Simulation summary

At the PBEsol ΔSCF on r²SCAN geometries level, the Cl-N pair (ClS–NS) in 2H-tungsten disulphide (2H polytype, at the measured lattice, charge 0, atom: Cl with 3 W at 2.52 Å, 1 N at 2.77 Å and 6 S at 3.16 to 3.17 Å, part of the defect) (remark: such values missed their lab check, which had only other elements) shows a Cl 2p core-level binding energy shift relative to substitutional Cl on the S site in charge state +1 of -0.99 eV.